| Crystal | Space group | Case | Functional | Remark | Result | experiment |
|---|---|---|---|---|---|---|
| Ti2AlN MAX phase | - | - | r2SCAN meta-GGA | - | a 2.978 Å; lattice parameter c 13.61 Å; density 4.345 g/cm^3; mean nearest-neighbour distance 2.263 Å; shortest interatomic contact 2.077 Å | a = 2.994, c = 13.61 Å (H phase, hexagonal), density = 4.31 g/cm³ (ceramic) |
| Ag8Sn3 | #12 | Al_Sn (next to 11 Ag and 1 Sn), 1 of 9 replaced | DFT (PBEsol) | - | substitutional energy -0.18 eV | - |
| MgCd2Sn2Se5 | #160 | - | v2-sregTM | - | density of states within about 0.2 eV of the Fermi energy 0.034 states/eV per atom | - |
| Zr7C2N5 | P-1 | O substituting for N (site 1 of 3), 1 in 10 | SOGGA | doubtful: it includes the strain energy of another functional's geometry | substitutional energy -1.57 eV | - |
| Hf2IrSi2 | #127 | - | PET-MAD-S 1.6 (machine-learned potential) | - | elastic modulus C44 103.7 GPa; Poisson's ratio (Voigt–Reuss–Hill average) 0.247; aggregate compressional wave velocity VP 4.806 km/s; shear sound speed (polycrystalline) 2.784 km/s; Debye temperature ΘD from the average sound velocity 364.1 K | - |
| In7GaSe6S2 | #156 | - | r²SCANh | - | calculated widest gap in the density of states around EF 1.335 eV; calculated energy separation between the highest filled and lowest empty states 1.335 eV | - |
| Mn3Ge2 | #166 | (10-11) face, 12.6 Å slab | PET-OMat-S (machine-learned potential) | - | surface energy γ 1.47 J/m² | - |
| La2Zr2GeO9 | #12 | P_O (site 3 of 7), 1 of 18 replaced | HSE06 hybrid DFT | - | substitutional energy 5.54 eV | - |
| In3Ga2AlSb6 | #115 | - | HSE06 hybrid DFT | - | calculated widest gap in the density of states around EF 0.568 eV; calculated energy separation between the highest filled and lowest empty states 0.568 eV | - |
| La2Pd4InGe3 | #115 | - | TM | - | density of states within about 0.4 eV of the Fermi energy 0.592 states/eV per atom | - |
| V5Mn6Ge | #65 | (010) face, 6.0 Å slab | r²SCAN+rVV10 | doubtful | work function φ 4.71 eV | - |
| Ga2Al2As3Sb | #8 | Vac_Ga× (site 1 of 4), 48-atom supercell | revM06 | - | calculated energy separation between the highest filled and lowest empty states 0.000 eV; highest spin magnetic moment among all atomic sites 0.346 μ_B | - |
| Pd6CuZn2 | #69 | - | r2SCAN meta-GGA | - | calculated bandgap 0.00 eV | - |
| Ba2Pd2Se3S | #6 | - | DFT (PBEsol) | - | formation enthalpy -1.20 eV per atom | - |
| Ca2AuGe2 | #12 | (010) face, 8.9 Å slab | vdW-DF3-opt1 | doubtful: it includes the strain energy of another functional's geometry | surface energy γ 1.14 J/m² | - |
| Y2Pd2In | #127 | (100) face, 11.5 Å slab | HISS | doubtful | density of states within about 0.2 eV of the Fermi energy 0.439 states/eV per atom | - |